Simulation summary

(001)-oriented CsPd6Te2 surface (P4/mmm, tetragonal) | RPBE (remark: relaxed again to an a axis 13% longer than its try's) | H adsorption energy (RPBE) 0.03 eV
RhIrSnTe (Pmn21) | RPBE (remark: −0.41 eV on another face) | H adsorption energy (RPBE) -0.18 eV